{"formula": "the reaction Al(CH3CH(CH2)CH3)(CH3)* → Al(CH3)* + CH3CH(CH2)CH3* on Al-terminated D023-ZrAl3(110)", "xc": "rev-vdW-DF2", "remark": "this method puts whole depositions too far uphill", "reaction energy (each species adsorbed separately) [eV]": -0.14}
{"formula": "(10-10) surface of GaN with one OH group bonded to each outermost gallium and one hydrogen atom to each outermost nitrogen", "case": "band of the symmetric Ga-N stretch of NH bonded to three Ga (7 modes per cell), 1.0 nm² per periodic cell", "xc": "rev-vdW-DF2", "remark": "not checked against measurements; less sure, as it couples to atoms that were held", "infrared intensity (per cell, field normal to the surface) [km/mol]": 52}
{"formula": "SiO2 (amorphous, OH coverage 4.1 nm⁻²)", "case": "reaction O-H* + O-La(OH)2* → (O)2La(OH)* + H2O (condensation; following O-H* + LaCp3 → O-La(C5H5)2* + CpH and then O-La(C5H5)2* + H2O → O-La(C5H5)(OH)* + CpH and then O-La(C5H5)(OH)* + H2O → O-La(OH)2* + CpH; the grafted La is bonded to two O and three OH of the surface), A_cell = 1.45 nm²", "xc": "RPBE//r2SCAN+rVV10", "remark": "not checked against measurements; one patch of a glass that a learned potential made; other bonds change too", "activation barrier (from the start of the path) [eV]": 0.08, "reverse barrier (from the adsorbed products) [eV]": 0.29, "overall barrier (largest rise from any state to a later one, desorption included) [eV]": 0.60}
{"formula": "ordered Hf0.5Zr0.5O2", "sg": "P21", "case": "zirconium-site cerium (Ce_Zr), ordered alloy, elemental reference states for all atomic chemical potentials", "xc": "HSE06 hybrid DFT", "remark": "a hybrid suits this metal reservoir poorly; not checked against measurements", "formation energy with Fermi level in mid gap [eV]": 0.22, "most stable charge with Fermi level in mid gap [e]": 0.00, "formation energy with Fermi level at valence band top (charge 0) [eV]": 0.22, "formation energy with Fermi level at valence band top (charge -1) [eV]": 3.69, "formation energy with Fermi level at valence band top (charge -2) [eV]": 9.31}
{"formula": "splitting of surface-bound SiH3N(CH3)2 into surface-bound SiH2N(CH3)2 and H on the Ni/Si-terminated (111) face of NiSi already carrying 7.8 adsorbed nickel atoms per square nanometer", "case": "slab cell with a surface area of 1.16 nm²", "xc": "harmonic transition-state theory on rev-vdW-DF2", "remark": "this method missed its lab check on clean surfaces' barriers; may be too fast, as any rise to the separated fragments isn't counted", "log10 of the reaction probability per collision from the gas (300 °C)": 0.0}
{"formula": "InF3(01-12)", "case": "reaction In(OH)* + 2 F* → In vacancy + InF2(OH)(g) at a top In atom (originally bonded to 6 F), 1.17 nm² slab cell", "xc": "r2SCAN+rVV10", "remark": "not checked against measurements", "desorption energy of the etch product [eV]": 5.22}
{"formula": "CH2CCH2/SiCl-covered δ-Ni2Si(100) (b < a < c, Ni-terminated, 8.6 SiCl/nm²)", "case": "slab cell with a surface area of 1.05 nm²", "xc": "r2SCAN+rVV10//rev-vdW-DF2", "remark": "the same calculation in rev-vdW-DF2 missed its lab check on clean surfaces; the layer has a lower arrangement that the search missed", "adsorption energy (negative if bound) [eV]": -0.24}
{"formula": "orthorhombic Hf0.5Zr0.5O2 between TiN(111) electrodes", "case": "Ti atom (bonded to 3 N at 2.04 to 2.10 Å and 2 O at 2.12 to 2.19 Å; 3.8 Å from the defect's centre; in the electrode's outer plane that the polarization points towards) at Cl on O's site (1.6 Å into the orthorhombic Hf0.5Zr0.5O2 from the electrode's outer plane that the polarization points towards) in a stack", "xc": "r2SCAN meta-GGA", "remark": "one small model of the interface; includes a wider rearrangement of the stack; atoms move off their sites; the stack's own moments are left out", "Bader charge of Ti (ground state) [e]": 1.59}
{"formula": "rhombohedral LaAlO3", "sg": "R-3c", "case": "Li on La's site, with the pure elements as reservoirs", "xc": "rev-vdW-DF2 with HSE06 band edges", "remark": "not checked against measurements", "formation energy with Fermi level in mid gap [eV]": 5.03, "most stable charge with Fermi level in mid gap [e]": -2}
{"formula": "Zn2SnO4 (P4122) with substitutional Ce_Sn on 6.25% of Sn sites, 7.7×10²⁰ /cm³", "case": "regularly spaced neutral dopants, constrained to the pristine r2SCAN cell, no SO coupling", "xc": "LAK on r2SCAN geometries", "remark": "not checked against measurements", "mean energy of the Ce f level in the conduction band (above the valence band edge) [eV]": 2.88, "bottom of the Ce f level in the conduction band (above the valence band edge) [eV]": 2.66, "top of the Ce f level in the conduction band (above the valence band edge) [eV]": 3.19, "filling of the Ce f level in the conduction band [%]": 0.0, "share on Ce of the Ce f level in the conduction band [%]": 91}
{"formula": "gaseous Ru(NH3)", "case": "name: ammineruthenium", "xc": "binary-encounter-Bethe (BEB) theory on G0W0 levels//ωB97X-D3(BJ)", "remark": "not checked against measurements; a ground state's spin is unsure", "total electron-impact ionization cross section at 50 eV [Å²]": 12.0, "total electron-impact ionization cross section at 70 eV [Å²]": 12.1, "total electron-impact ionization cross section at 100 eV [Å²]": 11.4, "total electron-impact ionization cross section at 200 eV [Å²]": 8.86, "total electron-impact ionization cross section at 500 eV [Å²]": 5.19, "total electron-impact ionization cross section at 1000 eV [Å²]": 3.14}
{"formula": "N2H4* → NH2NH* + H* on Rh(111) precovered with 9.9 CO/nm²", "case": "slab cell with a surface area of 1.01 nm²", "xc": "harmonic transition-state theory on r2SCAN+rVV10//rev-vdW-DF2", "remark": "the same calculation in rev-vdW-DF2 missed its lab check on clean surfaces' barriers; the slab's lower magnetic state isn't used", "log10 of the forward rate constant in s⁻¹ (200 °C)": -0.5, "log10 of the forward rate constant in s⁻¹ (300 °C)": 2.0, "log10 of the forward rate constant in s⁻¹ (400 °C)": 3.7, "log10 of the backward rate constant in s⁻¹ (300 °C, per site at unit coverages)": 3.5}